| formula | symmetry | functional | remark | mixing energy relative to BaZnSn and BaCdSn in the P63/mmc structure [meV per atom] |
|---|---|---|---|---|
| Ba4ZnCd3Sn4 | Imm2 | MACE-MPA-0 (machine-learned potential) | doubtful: the cell and its end members may not have kept one structure | 4.516 |
| Ba4Zn3CdSn4 | Imm2 | HISS | doubtful: the cell and its end members may not have kept one structure | 5.290 |